[r2SCAN+rVV10] amorphous SiO2 with 4.1 OH per 100 Å² of surface, Hf(NO3)4 adsorbed, 1.45 nm² of surface per supercell (remark: not checked against measurements; one patch of a glass that a learned potential made; the slab has a lower form): ΔE_ads for the molecularly adsorbed state (negative = stable) = -1.58 eV
[r2SCAN] amorphous InGaZnO4 with a low mass density of 5.24 g cm⁻³, In atom (bonded to 5 O and 1 H; to 5 O without the defect; 1.96 Å from the defect) at interstitial H (charge -1; as H on metal; nearest metals Ga at 1.6 Å, In at 2.0 Å, Ga at 2.9 Å, Ga at 3.1 Å and Ga at 3.1 Å) (remark: such values missed their lab check, which had only other elements; a learned potential made the glass; usually not the lowest form at this charge; the sign means little, as η is near 1): ¹¹⁵In quadrupolar coupling constant C_Q = 110 MHz, EFG asymmetry parameter η = 0.91